Calculated properties

Task: estimate the scalar-relativistic r²SCAN result for an isolated pair of neutral F and Na atoms (lowest electronic state found, relative to the separate atoms) (remark: not checked against measurements).
Answer: pair potential V(r) at r = 1.4 Å -0.574 eV and pair potential V(r) at r = 1.5 Å -2.571 eV

Task: estimate the PBEsol ΔSCF on r²SCAN geometries result for the (V_O + C_O) complex in α-aluminium oxide (space group #167) (charge +2, atom: Al with 4 O at 1.80 to 2.09 Å and 1 C at 1.96 Å, 2.0 Å from the defect) (remark: such values missed their lab check, which had only other elements).
Answer: Al 2p core-level binding energy shift from the defect-free crystal 0.19 eV

Q: What does rev-vdW-DF2 give for substitutional H on the S site in freestanding 1T-SnS2 monolayer?
A: The ground-state charge for electron chemical potential at midgap is 1 e.

Task: estimate the ωB97M-V/SMD//B3LYP-D4 result for the third intermediate in the aqueous cleavage of the Si-N bond of Si(NH2)2F-NHSiH3 (a cluster model of silicon nitride) by HF2⁻ (6 further explicit waters, etchant at 1 mol/L, associative path; at this point: adduct).
Answer: Si–N(leaving group) Wiberg bond index 0.53, charge of the central Si in Knizia's intrinsic atomic orbital scheme 1.84 e and leaving-nitrogen IAO charge -0.96 e

Q: What does B2GP-PLYP-D3(BJ)//ωB97X-D3(BJ) give for the formation of the MoSCl3⁺/Cl⁻ ion pair in electron collisions with free MoSCl4 molecules (remark: not checked against measurements)?
A: The thermodynamic threshold energy at 0 K is 6.81 eV.

Task: estimate the DFT-HSE06 result for a Ni_Si center in 3C-carborundum (space group #216) (μ_tot(q = +2) = 0 μB, μ_tot(q = +1) = 1 μB).
Answer: charge-state transition level (2+/1+) referenced to the VBM 0.08 eV and charge-state transition level (2+/1+) under the CBM 2.15 eV

Q: What does LAK on r²SCAN geometries give for an O atom (bonded to 1 In and 2 Ga; 3.33 Å from the defect) at interstitial H (charge -1; as H on metal; nearest metals Zn at 1.6 Å, Ga at 2.6 Å, Ga at 2.7 Å, Ga at 3.1 Å and Ga at 3.1 Å) in amorphous In-Ga-Zn-O (In:Ga:Zn = 2:3:1) (remark: such values missed their lab check; a learned potential made the glass; usually not the lowest form at this charge)?
A: The C_Q (e²qQ/h) of ¹⁷O is 4.34 MHz.

Task: estimate the RPBE//rev-vdW-DF2 result for the reaction TaCp(CO)4(g) + 9/2 [Al(CH3)2Cl]2(g) + 5 H2(g) → Al3Ta(s) + 6 Al(CH3)3(g) + CpH(g) + 4 CO(g) + 9 HCl(g) (remark: this method missed its lab check, putting depositions too far uphill).
Answer: electronic energy change of the reaction, ΔE 16.71 eV, ΔG at 200 °C with each gas at 1 bar 9.00 eV, ΔG at 300 °C with each gas at 1 bar 7.50 eV and ΔG at 400 °C with each gas at 1 bar 6.03 eV

Task: estimate the DFT-HSE06 result for wurtzite-structure AlN containing 37.5 at.% magnesium and 12.5 at.% molybdenum relative to total cations (no applied stress, one SQS realization with cell contents Al24Mg18Mo6N48) (remark: not checked against measurements; an electronic state is unsure).
Answer: lattice constant a 3.265 Å and lattice parameter c 5.021 Å

Q: What does transition-state theory on r²SCAN+rVV10 give for the reaction In(CH3)3(g) + H* → In(CH3)2* + CH4(g) (exchange with a surface group; the molecule's C atom bonds to the surface group's H atom, and the rest of the molecule stays on the surface) at a surface N atom on AlN(000-1) surface with hydrogen adatoms (θ_H = 0.75 ML, cell area 1.00 nm²) (remark: not checked against measurements)?
A: The log10 of the number of barrier crossings per second per free site from the gas at 1 Torr, 1100 °C is 1.9, the log10 of the number of barrier crossings per second per free site from the gas at 1 Torr, 1350 °C is 1.7, the log10 of the number of barrier crossings per second per free site from the gas at 1 Torr, 1600 °C is 1.6, the log₁₀ of the first-order rate constant for reaction from the adsorbed state, in s⁻¹, at 1100 °C is 9.4, the log₁₀ of the first-order rate constant for reaction from the adsorbed state, in s⁻¹, at 1350 °C is 10.1 and the log₁₀ of the first-order rate constant for reaction from the adsorbed state, in s⁻¹, at 1600 °C is 10.6.

Task: estimate the DD-PBE0 result for holes self-trapped as a peroxide in the +2 charge state in amorphous indium gallium oxide (In:Ga atomic ratio 2:1) (on atoms at most a few Å from an O site at the VB maximum, starting bond distances to Ga/Ga/In = 1.86/1.87/2.15 Å) (remark: a learned potential made the glass; not checked against measurements, and a related check on crystals missed; a single hole may be bound too weakly; one site in one model; includes a lasting rearrangement of the glass).
Answer: defect correlation energy U_eff -0.87 eV

Q: What does DFT-r2SCAN give for an O vacancy holding one H in amorphous In-Ga-Zn oxide (In:Ga:Zn = 1:3:2) (charge +1, with H bonded to Zn at 1.63 Å, Zn at 1.73 Å, and 2.74 Å from the nearest O) (remark: a learned potential made the glass; this method's wavenumbers just missed their lab check)?
A: The maximum harmonic vibrational wavenumber of H is 1504 1/cm and the q_Bader(H) is -0.41 e.

Q: What does r²SCAN+rVV10 give for CH2F2 adsorbed on bare Ru(0001) (coverage 0.99 per nm², intact)?
A: The shortest F_ads–Ru_surf bond distance is 2.72 Å, the largest change in carbon-fluorine bond length on adsorption is 0.009 Å and the largest change in carbon-hydrogen bond length on adsorption is -0.003 Å.

Task: estimate the r²SCAN+rVV10 result for the reaction Si-CH3 + HF → Si-F + CH4 of one molecule with one Si-CH3 bond in porous organosilicate glass (SiCOH) with two methyl groups to three Si (modelled as Si27C18O45H54) (at one 1.84 Å bond picked for a low transition state, with the attacked Si bonded to O at 1.62, O at 1.62, O at 1.63 and C at 1.84 Å, and the leaving C to H at 1.09, H at 1.10, H at 1.10 and Si at 1.84 Å at angles of 110°, 111° and 111° to the bond, at the transition state) (remark: the glass is a bond-switching model).
Answer: magnitude of the imaginary frequency with all other glass atoms fixed 512 1/cm, distance between the attacked Si and the leaving C 2.10 Å, Si–F distance (attacked atom to the molecule's F) 2.09 Å, separation of the migrating hydrogen from the molecule-derived fluorine 1.31 Å and d(C_leaving–H_transferred) 1.25 Å

Task: estimate the HSE06 (partly with r²SCAN force constants) + T-matrix and Boltzmann transport result for a H_As center in zinc blende gallium(III) arsenide (space group #216) (charge state -2, off-site H (interstitial–vacancy-like), free-carrier scattering neglected, defect concentration 1×10²⁰ cm⁻³) (remark: the same calculation in r2SCAN missed its lab check on dopants that give free carriers; the defect's scattering is probably a little low; may not be converged in the phonon mesh; from a small supercell, whose images affect the defect strongly; rough, as an atom is too loosely held to be harmonic).
Answer: κph at room temperature for a 20 nm phonon-boundary scattering length 4.38 W/(m·K), κph at room temperature for a 100 nm phonon-boundary scattering length 6.67 W/(m·K) and κph at room temperature for a 1000 nm phonon-boundary scattering length 8.07 W/(m·K)

Task: estimate the DFT-HSE06 result for wurtzite ZnO with Cd on 8.33% of the cation sites (stress-free, one quasi-random Zn44Cd4O48 cell) (remark: not checked against measurements).
Answer: kt^2 7.7 %

Q: What does ωB97M-V/C-PCM//B3LYP-D4 give for the aqueous reaction H2O + H10O7Si5 (SMILES O[Si]1(O)O[SiH2]O[SiH2]O[SiH2]O[SiH2]O1) → Si(OH)3(OSiH2OSiH2OSiH2OSiH2OH) (undissociated solutes at 1 mol L⁻¹ in pure water, no explicit solvent molecules) (remark: checked against only a few measurements)?
A: The reaction Gibbs energy ΔrG at 25 °C is 24.4 kJ/mol.

Task: estimate the DFT-PBEsol result for monoclinic (P21/c) HfO2 with Sc on 6.25% of the cation sites and Nb on 6.25% of the cation sites (stress-free, one quasi-random Hf28Sc2Nb2O64 cell) (remark: not checked against measurements).
Answer: ΔE vs. Pca2_1 -60.6 meV per formula unit

Q: What does rev-vdW-DF2 give for crystalline W(C6H6)2 (molecular crystal, space group Pa-3, 4 formula units per primitive cell, hypothetical packing copied from the Cr analogue) (remark: the crystal wasn't fully relaxed)?
A: The average W–C bond length is 2.283 Å, the shortest intermolecular d(C···H) is 2.79 Å, the smallest intermolecular H–H separation is 2.30 Å and the smallest intermolecular C–C separation is 3.75 Å.

Task: estimate the r²SCAN-D4//ωB97X-D3(BJ) result for the gas-phase DI channel e⁻ + SiCl3(NH3) → 2e⁻ + SiCl2(NH3)⁺ + Cl (remark: not checked against measurements).
Answer: thermodynamic threshold energy at 0 K 10.09 eV

Task: estimate the TASK on r²SCAN geometries result for P63mc ZnO containing 1.2×10²¹ cm⁻³ of F_O substitutional defects (2.78% of O sites) (periodic dopants in charge state q = 0, undoped lattice parameters from r2SCAN, w/o SOC) (remark: the same calculation in HSE06 missed its lab check).
Answer: Fermi level relative to the valence band maximum 3.103 eV, optical band gap widening 1.177 eV, optical effective mass of electrons m*_opt 0.464 m₀ and unscreened plasma energy ħω_p 1.87 eV

Q: What does transition-state theory on r²SCAN+rVV10 give for the reaction [C6H6N]* + MoO2Cl2 → Cl* + [C6H6N]MoO2Cl at a full inhibitor layer of aniline (bound by aniline + OH* → C6H6N* + H2O; 2.7 per nm²), less one molecule per cell, on amorphous TiO2 surface with an OH density of 4.1 nm⁻² (1.46 nm² periodic slab, gas held at 10 Pa) (remark: not checked against measurements; one patch of a glass that a learned potential made; the separated products may be too high; with estimated vibrations)?
A: The Arrhenius activation energy of the gaseous product's desorption step, 400 °C is 1.00 eV, the log₁₀ of the Arrhenius prefactor for desorption of the gaseous reaction product, in s⁻¹, at 400 °C is 18.9 and the log10 k in s⁻¹ for the product desorption step at 400 °C is 11.4.

Q: What does HSE06 (relaxed in HSE06) give for N_O in a-Ga2O3 (in place of an O atom that had three Ga nearest neighbors at 1.90, 1.90 and 1.98 Å) (remark: a learned potential made the glass; not checked against measurements, and a related check on crystals missed; the RPA puts such levels lower in energy; one site in one model)?
A: The charge-state transition level (1+/1-) under the CBM is 1.98 eV.

Task: estimate the r²SCAN molecular dynamics result for one impact of a neutral 5 eV Cl atom on Si(100)-(2×1), with one F on each dimer atom (incident along the normal, on a line that passes 1.31 Å from Si 2.5 Å below the top and 0.63 Å from Si 3.9 Å below the top, slab at 0 K, depths below the host's highest atom, negative above it) (remark: one trajectory, not a mean).
Answer: distance between the projectile and the closest atom at time 1.3 fs 3.24 Å, distance between the projectile and the closest atom at time 13.2 fs 2.79 Å, distance between the projectile and the closest atom at time 25.3 fs 2.43 Å, distance between the projectile and the closest atom at time 37.6 fs 2.25 Å, distance between the projectile and the closest atom at time 50.1 fs 2.36 Å and distance between the projectile and the closest atom at time 62.2 fs 2.71 Å